MnCu7 (space group I4/mmm) by r2SCAN => bulk modulus 149 GPa